Relaxed structures from a DFT study of interstitial H near the interface of SiO2 on Si(001)

They can include metastable forms and reference structures, such as a clean host or a free molecule. Learned potentials proposed many of the starting structures, and made any amorphous part.

A periodic cell (H7O86Si166, charge +1), relaxed in HSE06:
259
Lattice="12.1738 0 0 0 12.1738 0 -0.3008 0.1299 29.8115" pbc="T T T"
O 0.965 8.332 0.045
O 5.981 6.084 0.144
Si 9.37 11.262 0.149
O 3.82 1.381 0.265
Si 2.46 8.955 0.428
O 10.432 10.113 0.526
Si 2.269 0.927 0.578
Si 5.298 1.92 0.731
Si 4.491 5.562 0.658
Si 7.467 6.627 0.707
Si 11.724 7.685 0.664
Si 7.128 10.573 0.669
Si 11.91 3.915 0.775
Si 9.565 3.298 0.935
O 9.873 0.326 1.041
Si 2.329 10.985 1.712
Si 3.523 7.347 1.845
Si 6.121 0.083 1.96
Si 1.121 2.441 1.982
Si 12.105 5.878 2.015
Si 7.21 8.597 1.967
Si 10.915 9.439 1.958
Si 4.827 3.745 2.09
Si 8.42 4.98 2.072
Si 9.663 1.407 2.251
Si 0.525 10.422 3.194
Si 4.179 11.565 3.172
Si 2.926 3.151 3.337
Si 1.772 6.65 3.282
Si 5.327 8.018 3.264
Si 6.645 4.293 3.434
Si 10.254 5.567 3.416
Si 9.045 9.101 3.361
Si 7.809 0.697 3.465
Si 11.588 1.788 3.474
Si 3.551 1.229 4.578
Si 1.134 8.556 4.566
Si 10.883 3.687 4.71
Si 2.371 4.928 4.742
Si 5.996 6.19 4.66
Si 4.757 9.812 4.652
Si 8.447 10.97 4.693
Si -0.044 12.116 4.746
Si 7.208 2.493 4.81
Si 9.659 7.354 4.786
Si 1.786 0.62 6.032
Si 5.334 1.845 6.035
Si 11.53 7.982 6.037
Si 2.935 9.165 5.993
Si 6.599 10.38 6.03
Si 9.071 3.083 6.091
Si 0.526 4.316 6.06
Si 4.208 5.54 6.056
Si 7.804 6.747 6.075
Si 10.265 11.566 6.065
Si 5.989 0.035 7.391
Si 9.672 1.24 7.409
Si 1.148 2.466 7.377
Si 4.782 3.688 7.393
Si 8.437 4.913 7.42
Si -0.067 6.146 7.402
Si 3.574 7.364 7.393
Si 7.209 8.571 7.423
Si 10.884 9.767 7.432
Si 2.362 10.978 7.393
Si 7.824 0.656 8.743
Si 11.498 1.869 8.746
Si 2.96 3.09 8.745
Si 6.611 4.282 8.761
Si 10.276 5.532 8.753
Si 1.758 6.734 8.755
Si 5.394 7.95 8.779
Si 9.046 9.159 8.78
Si 0.534 10.409 8.765
Si 4.175 11.589 8.755
Si -0.072 0.069 10.12
Si 3.566 1.261 10.097
Si 7.237 2.476 10.124
Si 10.9 3.702 10.106
Si 2.376 4.909 10.116
Si 6.003 6.102 10.13
Si 9.639 7.315 10.134
Si 1.128 8.561 10.091
Si 4.791 9.782 10.119
Si 8.437 11.014 10.102
Si 11.482 7.937 11.447
Si 2.951 9.152 11.436
Si 1.746 0.682 11.481
Si 5.392 1.865 11.451
Si 9.071 3.121 11.472
Si 0.57 4.275 11.47
Si 4.189 5.494 11.506
Si 7.825 6.691 11.513
Si 6.613 10.418 11.462
Si 10.256 11.655 11.453
Si 10.82 9.779 12.741
Si 6.003 0.072 12.826
Si 9.681 1.319 12.833
Si -0.036 6.108 12.789
Si 3.573 7.358 12.819
Si 7.188 8.567 12.78
Si 2.347 10.981 12.757
Si 1.185 2.492 12.904
Si 4.803 3.651 12.86
Si 8.452 4.88 12.927
Si 0.473 10.381 14.049
Si 8.982 9.254 14.104
Si 4.149 11.579 14.124
Si 7.824 0.785 14.167
Si 11.494 1.919 14.23
Si 10.382 5.502 14.192
Si 1.786 6.633 14.18
Si 5.386 7.995 14.166
Si 3.043 3.021 14.301
Si 6.58 4.237 14.28
Si 1.314 8.601 15.337
Si 9.658 7.409 15.372
Si 8.375 11.109 15.441
Si -0.092 12.166 15.441
Si 5.959 6.167 15.482
Si 4.835 9.83 15.533
Si 3.602 1.11 15.63
Si 2.495 4.893 15.63
Si 10.927 3.725 15.673
Si 7.142 2.42 15.763
H 0.263 8.289 16.484
Si 7.91 6.607 16.645
Si 10.27 11.487 16.734
Si 1.792 0.118 16.809
Si 2.931 9.401 16.82
Si 6.462 10.973 16.793
Si 8.879 3.582 16.905
Si 5.534 1.072 17.02
Si 0.666 4.373 16.978
Si 4.305 5.573 17.012
O 8.317 5.107 17.141
Si 10.886 8.436 17.066
O 10.684 9.992 17.32
O 2.306 10.819 17.318
O 0.349 5.834 17.645
H 4.796 4.34 17.694
H 10.036 0.205 17.897
O 7.875 7.694 17.865
O 3.086 8.419 18.121
O 1.27 0.805 18.185
O 1.048 3.395 18.229
O 6.875 10.186 18.182
O 9.194 3.109 18.436
O 11.152 7.813 18.514
Si 4.147 7.287 18.647
Si 7.023 8.697 18.807
Si 11.678 6.334 18.929
O 5.547 8.065 18.916
Si 1.58 2.116 19.065
O 10.388 5.409 19.086
Si 4.593 1.343 19.234
O 3.191 2.2 19.259
Si 9.633 4.102 19.649
O 4.284 12.017 19.816
O 3.734 6.662 20.086
O 5.633 2.096 20.214
O 0.445 6.428 20.208
O 7.83 8.814 20.192
O 0.766 1.962 20.453
O 10.704 3.329 20.527
O 8.365 4.617 20.465
H 2.111 11.005 20.639
O 6.05 5.711 20.84
O 8.002 1.448 21.124
O 8.703 11.124 21.14
Si 3.452 11.401 21.088
O 10.595 0.812 21.182
Si 11.524 2.147 21.218
Si 4.661 6.346 21.39
Si 6.549 2.005 21.547
H 1.897 8.748 21.537
Si 8.098 9.68 21.536
Si 7.24 4.908 21.566
Si 9.104 0.406 21.689
Si 0.544 6.953 21.735
O 4.164 10.096 21.715
O 1.818 7.907 21.985
O 6.708 3.494 22.145
O 11.325 7.699 22.051
O 3.335 0.363 22.227
O 5.023 7.694 22.189
O 3.957 5.231 22.315
O 6.685 9.803 22.289
O 9.161 9.002 22.52
Si 5.208 9.238 22.6
O 5.846 1.057 22.663
O 11.772 2.624 22.739
O 0.731 5.657 22.667
O 7.767 5.807 22.802
Si 4.325 1.139 23.241
O 3.894 2.684 23.183
O 9.965 4.55 23.214
Si 10.373 8.235 23.232
O 9.021 0.482 23.301
Si 3.853 4.234 23.584
Si 10.987 3.485 23.867
Si 8.957 5.626 23.881
O 9.747 7.014 24.091
Si 1.053 5.284 24.201
O 11.251 9.154 24.239
O 4.983 9.411 24.198
O 2.433 4.485 24.292
O 11.29 0.235 24.5
Si 9.833 0.912 24.622
O 4.225 0.454 24.706
O 5.024 4.527 24.666
O 10.069 2.501 24.75
O -0.106 4.292 24.754
O 1.123 6.643 25.048
O 1.683 11.996 24.99
O 4.799 7.052 25.164
O 8.414 5.104 25.298
Si 5.425 8.506 25.474
O 7.047 8.506 25.637
Si 0.211 12.151 25.645
Si 3.07 12.276 25.788
O 9.052 0.437 25.926
Si 4.939 5.61 25.866
Si 11.164 9.369 25.854
O 9.576 9.413 26.126
O -0.255 10.737 26.318
Si 1.113 7.364 26.491
O 2.249 8.513 26.517
O 0.31 1.302 26.612
O 11.858 8.123 26.638
O 6.281 5.72 26.743
Si 8.062 9.265 26.654
O 3.287 11.002 26.748
O 2.901 1.391 26.76
Si 7.753 5.066 26.765
O 3.677 5.224 26.776
O 4.799 8.985 26.89
O 7.455 10.752 26.858
O 7.465 3.549 27.218
Si 8.277 12.094 27.222
Si 3.303 9.477 27.271
Si 1.554 1.924 27.492
O 1.749 3.544 27.649
O 1.391 6.199 27.6
O 7.28 1.039 27.798
Si 2.483 5 27.828
O 8.717 5.878 27.787
O 8.16 8.467 28.051
Si 7.289 2.519 28.44
O 9.324 11.729 28.396
Si 8.734 7.152 28.817
O 1.279 1.216 28.923
O 3.001 9.383 28.86
H -0.166 4.281 29.178
H 6.037 10.487 29.242
O 5.897 2.603 29.277
O 3.172 5.17 29.287
O 8.555 2.819 29.39
O 10.259 7.426 29.358

A periodic cell (H7O86Si166, net moment 1 μB), relaxed in HSE06:
259
Lattice="12.1738 0 0 0 12.1738 0 -0.3008 0.1299 29.8115" pbc="T T T"
O 0.971 8.327 0.044
O 5.986 6.077 0.141
Si 9.373 11.259 0.146
O 3.824 1.375 0.264
Si 2.466 8.951 0.429
O 10.436 10.111 0.525
Si 2.273 0.921 0.58
Si 5.303 1.913 0.732
Si 4.496 5.555 0.657
Si 7.472 6.621 0.707
Si 11.729 7.681 0.665
Si 7.132 10.567 0.669
Si 11.914 3.909 0.778
Si 9.568 3.293 0.939
O 9.873 0.325 1.036
Si 2.332 10.978 1.714
Si 3.526 7.339 1.844
Si 6.124 0.075 1.962
Si 1.123 2.433 1.985
Si 12.106 5.873 2.017
Si 7.213 8.591 1.967
Si 10.918 9.435 1.958
Si 4.83 3.737 2.09
Si 8.422 4.973 2.074
Si 9.666 1.399 2.253
Si 0.527 10.414 3.196
Si 4.182 11.556 3.175
Si 2.929 3.142 3.34
Si 1.774 6.642 3.283
Si 5.33 8.007 3.264
Si 6.647 4.284 3.437
Si 10.256 5.559 3.42
Si 9.049 9.092 3.362
Si 7.812 0.687 3.468
Si 11.589 1.78 3.478
Si 3.553 1.22 4.583
Si 1.135 8.548 4.567
Si 10.882 3.679 4.717
Si 2.373 4.918 4.743
Si 5.996 6.179 4.665
Si 4.757 9.8 4.653
Si 8.449 10.96 4.698
Si -0.042 12.107 4.749
Si 7.209 2.482 4.814
Si 9.659 7.345 4.791
Si 1.788 0.609 6.037
Si 5.336 1.832 6.041
Si 11.532 7.973 6.041
Si 2.936 9.155 5.995
Si 6.599 10.364 6.031
Si 9.069 3.075 6.1
Si 0.528 4.306 6.064
Si 4.207 5.528 6.06
Si 7.803 6.737 6.08
Si 10.268 11.556 6.07
Si 9.674 1.231 7.414
Si 1.15 2.456 7.382
Si 4.78 3.674 7.399
Si 8.43 4.905 7.432
Si -0.066 6.135 7.406
Si 3.571 7.353 7.396
Si 7.208 8.559 7.429
Si 10.886 9.756 7.438
Si 2.363 10.965 7.399
Si 5.986 12.189 7.393
Si 7.823 0.633 8.738
Si 11.502 1.86 8.754
Si 2.962 3.074 8.755
Si 6.598 4.277 8.775
Si 10.277 5.521 8.758
Si 1.757 6.725 8.762
Si 5.389 7.94 8.783
Si 9.049 9.143 8.785
Si 0.536 10.394 8.774
Si 4.174 11.57 8.766
Si -0.069 0.057 10.126
Si 3.56 1.241 10.108
Si 7.23 2.452 10.111
Si 10.904 3.694 10.114
Si 2.378 4.897 10.119
Si 9.645 7.302 10.142
Si 1.127 8.547 10.105
Si 4.785 9.763 10.134
Si 8.441 10.998 10.105
Si 5.981 6.1 10.151
Si 1.744 0.656 11.501
Si 5.392 1.852 11.45
Si 9.062 3.085 11.452
Si 0.577 4.274 11.478
Si 4.156 5.51 11.539
Si 7.824 6.674 11.509
Si 11.483 7.921 11.466
Si 2.945 9.138 11.461
Si 6.619 10.396 11.464
Si 10.264 11.629 11.457
Si 9.684 1.295 12.824
Si 4.803 3.65 12.849
Si -0.026 6.096 12.814
Si 7.208 8.546 12.784
Si 10.841 9.771 12.762
Si 2.322 10.953 12.791
Si 6.002 12.227 12.82
Si 1.186 2.484 12.902
Si 8.433 4.837 12.893
Si 3.505 7.357 12.89
Si 10.35 5.462 14.142
Si 5.392 7.975 14.148
Si 9.018 9.202 14.12
Si 0.484 10.316 14.118
Si 4.149 11.563 14.118
Si 7.83 0.743 14.156
Si 11.497 1.896 14.222
Si 3.048 3.037 14.287
Si 6.58 4.222 14.274
Si 1.696 6.718 14.309
Si 9.748 7.36 15.335
Si 8.384 11.065 15.433
Si -0.1 12.146 15.433
Si 6.021 6.176 15.477
Si 4.809 9.789 15.508
Si 3.609 1.124 15.602
Si 10.928 3.707 15.64
Si 2.508 4.911 15.624
Si 0.968 8.569 15.642
Si 7.146 2.387 15.738
Si 8.01 6.602 16.636
Si 10.255 11.506 16.749
Si 1.813 0.122 16.776
Si 2.874 9.364 16.765
Si 6.452 10.929 16.763
Si 8.882 3.547 16.875
Si 0.678 4.343 16.946
Si 5.537 1.041 16.997
Si 4.344 5.582 17.001
O 8.303 5.063 17.103
O 2.439 10.863 17.254
O 10.623 10.061 17.43
O 0.358 5.791 17.621
H 4.823 4.353 17.7
Si 11.843 9.021 17.654
H 9.976 0.336 17.812
O 7.875 7.636 17.883
O 3.128 8.435 18.111
O 1.293 0.764 18.18
O 1.045 3.35 18.191
O 6.889 10.156 18.155
O 9.168 3.072 18.418
O 11.172 7.797 18.472
Si 4.181 7.307 18.633
H 0.652 9.654 18.557
Si 7.06 8.678 18.795
Si 11.629 6.31 18.851
Si 1.589 2.089 19.039
O 10.318 5.404 18.974
O 5.577 8.06 18.961
Si 4.601 1.33 19.211
O 3.199 2.189 19.243
Si 9.625 4.094 19.596
O 4.306 12.017 19.825
O 3.732 6.728 20.11
O 5.635 2.101 20.192
O 0.34 6.274 20.185
O 7.86 8.824 20.186
O 0.774 1.955 20.433
O 10.729 3.356 20.473
O 8.379 4.594 20.461
H 2.123 10.993 20.62
O 6.074 5.726 20.814
H 2.399 7.874 21.023
O 8.002 1.465 21.123
O 8.704 11.142 21.142
Si 3.453 11.388 21.078
O 10.59 0.841 21.165
Si 11.53 2.169 21.179
Si 4.698 6.355 21.382
Si 6.541 2.012 21.527
Si 7.252 4.904 21.547
Si 8.121 9.687 21.527
Si 0.514 6.931 21.645
Si 9.108 0.426 21.68
O 1.693 8.027 21.658
O 4.209 10.109 21.712
O 6.689 3.503 22.129
O 11.321 7.662 22.067
O 3.332 0.351 22.227
O 5.027 7.693 22.211
O 3.989 5.23 22.295
O 6.719 9.783 22.305
O 9.194 9.027 22.515
O 5.845 1.064 22.648
O 0.785 5.691 22.643
Si 5.23 9.247 22.601
O 11.775 2.65 22.702
O 7.767 5.802 22.79
Si 4.323 1.135 23.225
O 3.893 2.684 23.18
O 9.973 4.567 23.209
Si 10.382 8.233 23.231
O 9.035 0.505 23.296
Si 3.873 4.236 23.567
Si 11.007 3.503 23.842
Si 8.955 5.633 23.874
O 9.724 7.029 24.098
Si 1.079 5.309 24.173
O 11.266 9.141 24.243
O 5 9.415 24.203
O 2.46 4.511 24.279
O 11.305 0.237 24.495
Si 9.854 0.928 24.613
O 4.234 0.46 24.701
O 10.105 2.515 24.741
O -0.081 4.314 24.721
O 5.042 4.531 24.653
O 1.143 6.659 25.038
O 1.695 11.993 24.991
O 4.801 7.055 25.169
O 8.412 5.099 25.29
Si 5.435 8.507 25.476
O 7.058 8.501 25.643
Si 0.222 12.148 25.64
Si 3.084 12.277 25.783
O 9.075 0.456 25.923
Si 4.947 5.607 25.858
Si 11.177 9.364 25.852
O 9.59 9.408 26.132
O -0.246 10.736 26.315
Si 1.128 7.365 26.486
O 2.263 8.516 26.52
O 0.32 1.297 26.61
O 11.873 8.123 26.643
O 6.285 5.72 26.739
Si 8.075 9.265 26.653
O 3.303 11.004 26.747
O 2.912 1.389 26.76
Si 7.759 5.068 26.759
O 3.688 5.209 26.769
O 7.474 10.758 26.842
O 4.811 8.986 26.894
O 7.472 3.553 27.221
Si 8.295 12.1 27.212
Si 3.316 9.48 27.273
Si 1.563 1.919 27.491
O 1.756 3.539 27.647
O 1.405 6.195 27.59
O 7.293 1.041 27.789
Si 2.493 4.994 27.822
O 8.722 5.885 27.777
O 8.166 8.474 28.056
Si 7.297 2.518 28.439
O 9.332 11.728 28.393
Si 8.738 7.154 28.817
O 1.286 1.211 28.922
O 3.008 9.385 28.861
H -0.164 4.273 29.18
H 6.043 10.482 29.239
O 5.903 2.593 29.275
O 3.181 5.165 29.28
O 8.561 2.816 29.39
O 10.264 7.424 29.357

A periodic cell (H7O86Si166, charge -1), relaxed in HSE06:
259
Lattice="12.1738 0 0 0 12.1738 0 -0.3008 0.1299 29.8115" pbc="T T T"
O 0.957 8.327 0.036
O 5.973 6.076 0.137
Si 9.356 11.259 0.14
O 3.81 1.375 0.256
Si 2.453 8.95 0.422
O 10.42 10.113 0.519
Si 2.258 0.92 0.576
Si 5.289 1.912 0.73
Si 4.484 5.553 0.656
Si 7.457 6.621 0.707
Si 11.716 7.682 0.663
Si 7.116 10.567 0.665
Si 11.898 3.909 0.776
Si 9.552 3.293 0.937
O 9.853 0.329 1.026
Si 2.318 10.977 1.709
Si 3.51 7.337 1.84
Si 6.108 0.074 1.96
Si 1.108 2.431 1.982
Si 12.09 5.873 2.014
Si 7.197 8.59 1.966
Si 10.902 9.436 1.954
Si 4.816 3.735 2.088
Si 8.405 4.973 2.073
Si 9.648 1.399 2.25
Si 0.511 10.413 3.192
Si 4.166 11.554 3.173
Si 2.913 3.14 3.337
Si 1.758 6.64 3.281
Si 5.313 8.005 3.262
Si 6.631 4.282 3.437
Si 10.24 5.558 3.419
Si 9.034 9.092 3.36
Si 7.796 0.686 3.466
Si 11.572 1.778 3.474
Si 3.535 1.217 4.582
Si 1.116 8.545 4.566
Si 10.865 3.676 4.716
Si 2.354 4.915 4.742
Si 5.978 6.177 4.665
Si 4.739 9.796 4.651
Si 8.432 10.958 4.697
Si 12.115 12.105 4.747
Si 7.192 2.48 4.815
Si 9.641 7.344 4.79
Si 1.77 0.607 6.037
Si 5.317 1.829 6.042
Si 11.513 7.97 6.042
Si 2.917 9.152 5.995
Si 6.58 10.36 6.03
Si 9.051 3.073 6.101
Si 0.51 4.303 6.065
Si 4.187 5.526 6.061
Si 7.785 6.735 6.082
Si 10.251 11.554 6.07
Si 9.656 1.228 7.415
Si 1.13 2.451 7.385
Si 4.759 3.67 7.4
Si 8.41 4.903 7.434
Si 12.088 6.132 7.407
Si 3.549 7.35 7.397
Si 7.189 8.557 7.431
Si 10.867 9.754 7.438
Si 2.342 10.963 7.399
Si 5.966 12.184 7.392
Si 7.803 0.627 8.736
Si 11.483 1.855 8.759
Si 2.94 3.071 8.76
Si 6.576 4.274 8.776
Si 10.257 5.519 8.762
Si 1.735 6.724 8.765
Si 5.367 7.939 8.784
Si 9.03 9.139 8.788
Si 0.516 10.392 8.776
Si 4.153 11.567 8.766
Si -0.092 0.05 10.134
Si 3.539 1.235 10.112
Si 7.21 2.445 10.106
Si 10.883 3.69 10.117
Si 2.352 4.895 10.125
Si 9.625 7.299 10.148
Si 1.102 8.545 10.11
Si 4.764 9.762 10.137
Si 8.423 10.995 10.108
Si 5.957 6.099 10.15
Si 9.038 3.078 11.449
Si 1.723 0.649 11.508
Si 5.373 1.85 11.451
Si 0.549 4.282 11.488
Si 4.13 5.513 11.542
Si 7.798 6.67 11.507
Si 11.463 7.92 11.477
Si 2.922 9.136 11.463
Si 6.601 10.388 11.463
Si 10.245 11.611 11.471
Si 9.665 1.289 12.822
Si 4.782 3.651 12.847
Si -0.078 6.09 12.835
Si 7.195 8.547 12.784
Si 10.791 9.749 12.79
Si 2.292 10.943 12.803
Si 5.988 12.223 12.817
Si 1.162 2.483 12.901
Si 8.419 4.831 12.883
Si 3.468 7.357 12.9
Si 5.372 7.969 14.129
Si 0.451 10.299 14.131
Si 4.133 11.559 14.113
Si 7.821 0.724 14.162
Si 11.475 1.899 14.225
Si 10.269 5.534 14.161
Si 9 9.094 14.161
Si 3.025 3.045 14.283
Si 6.563 4.229 14.258
Si 1.651 6.733 14.321
Si 8.394 11.023 15.409
Si -0.113 12.144 15.432
Si 6.06 6.197 15.465
Si 9.986 7.432 15.488
Si 4.82 9.79 15.496
Si 3.599 1.131 15.59
Si 10.912 3.744 15.602
Si 2.5 4.929 15.618
Si 7.145 2.396 15.724
Si 0.949 8.579 15.687
Si 8.099 6.65 16.553
Si 2.887 9.369 16.743
Si 6.464 10.933 16.742
Si 10.239 11.503 16.748
Si 1.809 0.119 16.764
Si 8.883 3.58 16.849
Si 0.659 4.361 16.926
Si 5.536 1.044 16.975
Si 4.363 5.598 16.97
O 8.307 5.093 17.066
O 2.46 10.874 17.241
O 10.621 10.097 17.497
O 0.348 5.799 17.629
H 4.823 4.368 17.682
Si 11.862 9.067 17.689
H 9.934 0.369 17.77
O 7.864 7.656 17.828
O 3.149 8.452 18.106
O 1.291 0.761 18.172
O 1.024 3.35 18.165
O 6.865 10.165 18.151
O 9.163 3.111 18.4
Si 4.191 7.312 18.614
O 11.251 7.853 18.579
H 0.653 9.741 18.589
Si 7.063 8.675 18.761
Si 11.636 6.33 18.862
Si 1.576 2.097 19.013
O 10.3 5.456 18.989
O 5.588 8.05 18.979
Si 4.59 1.341 19.185
O 3.186 2.2 19.229
Si 9.617 4.128 19.577
O 4.298 12.032 19.817
O 3.726 6.725 20.093
O 5.616 2.112 20.183
O 0.345 6.213 20.201
O 7.874 8.821 20.155
O 0.761 1.968 20.413
O 10.717 3.379 20.457
O 8.372 4.599 20.465
H 2.124 10.982 20.61
O 6.06 5.72 20.817
H 2.385 7.852 20.992
O 10.575 0.857 21.147
O 7.984 1.461 21.111
O 8.7 11.143 21.127
Si 3.45 11.392 21.062
Si 11.516 2.187 21.152
Si 4.682 6.357 21.367
Si 6.525 2.013 21.511
Si 7.241 4.902 21.544
Si 8.128 9.677 21.494
Si 0.518 6.897 21.642
Si 9.097 0.428 21.659
O 1.702 7.99 21.656
O 4.221 10.123 21.703
O 6.681 3.499 22.127
O 11.331 7.635 22.076
O 3.316 0.349 22.221
O 5.012 7.692 22.204
O 3.972 5.236 22.293
O 6.731 9.759 22.289
O 9.209 9.026 22.483
O 5.831 1.062 22.637
Si 5.235 9.244 22.581
O 11.761 2.655 22.684
O 0.785 5.667 22.654
O 7.752 5.796 22.794
Si 4.311 1.134 23.211
O 3.885 2.685 23.175
O 9.973 4.58 23.212
Si 10.381 8.227 23.217
O 9.026 0.501 23.279
Si 3.866 4.237 23.56
Si 11 3.501 23.831
Si 8.945 5.638 23.871
O 9.705 7.039 24.095
Si 1.074 5.291 24.181
O 11.257 9.139 24.236
O 5.006 9.418 24.186
O 2.46 4.502 24.293
O 11.293 0.237 24.486
Si 9.84 0.926 24.595
O 5.036 4.533 24.648
O 4.223 0.461 24.691
O 10.09 2.513 24.725
O -0.084 4.291 24.726
O 1.129 6.644 25.044
O 1.683 11.995 24.981
O 4.79 7.059 25.161
O 8.409 5.102 25.291
Si 5.428 8.511 25.461
O 7.05 8.499 25.639
Si 0.211 12.149 25.63
Si 4.937 5.61 25.849
Si 11.168 9.362 25.843
Si 3.072 12.277 25.772
O 9.064 0.454 25.91
O 9.582 9.408 26.129
O -0.255 10.735 26.306
Si 1.117 7.362 26.484
O 2.253 8.513 26.511
O 0.31 1.297 26.603
O 11.865 8.123 26.639
Si 8.066 9.265 26.648
O 6.275 5.725 26.732
O 3.288 11.003 26.736
O 2.9 1.387 26.752
Si 7.748 5.071 26.756
O 3.681 5.215 26.766
O 7.464 10.758 26.833
O 4.801 8.991 26.88
O 7.455 3.557 27.218
Si 8.285 12.101 27.201
Si 3.305 9.479 27.264
Si 1.553 1.918 27.484
O 1.748 3.539 27.638
O 1.397 6.196 27.593
O 7.283 1.044 27.776
Si 2.486 4.994 27.818
O 8.709 5.887 27.777
O 8.154 8.476 28.052
Si 7.283 2.518 28.434
O 9.319 11.729 28.385
Si 8.724 7.156 28.817
O 1.274 1.212 28.914
O 2.995 9.383 28.851
H -0.182 4.271 29.176
H 6.028 10.482 29.234
O 5.889 2.587 29.269
O 3.173 5.159 29.276
O 8.547 2.817 29.384
O 10.251 7.426 29.351
